{"compound": "amorphous HfO₂ with 6.7×10¹⁴ OH/cm²", "system": "reaction O-[C3H9Si]* + ZrCl4 → O-ZrCl3* + [C3H9Si]Cl at a full inhibitor layer of (dimethylamino)trimethylsilane (bound by SiMe3(NMe2) + H* → SiC3H9* + C2H7N; 2.5 per nm²), less one molecule per cell,, 1.19 nm² cell", "method": "HSE06-D3(BJ)//r2SCAN+rVV10", "remark": "not checked against measurements; one patch of a glass that a learned potential made", "transition-state energy (relative to the separated reactants) [eV]": -0.15, "activation barrier (from the adsorbed state) [eV]": 2.32, "reaction energy (from the separated reactants to the adsorbed products) [eV]": -1.29, "reaction energy (from the separated reactants to the separated products) [eV]": -0.66}
{"compound": "pristine TiN(100)", "system": "reaction MoCl5 → MoCl5* (between the inhibitors) at a full inhibitor layer of 1,2-ethanedithiol (bound by ethanedithiol → C2H5S2* + ½ H2; 3.4 per nm²), 1.78 nm² cell, gas at 10 Pa", "method": "transition-state theory on r2SCAN+rVV10", "remark": "not checked against measurements; from a constrained structure, not a true saddle; its electronic state is in doubt; the adsorbed precursor is ionized, so this holds only at about one per cell; the inhibitors move aside, over an unknown barrier; the reference layer relaxed to a lower form; the top may be a constrained point on the way into the layer; with estimated vibrations", "log10 of the prefactor of the reaction from the adsorbed state in s⁻¹ (400 °C)": 11.2, "log10 of the rate constant of the reaction from the adsorbed state in s⁻¹ (400 °C)": 8.5}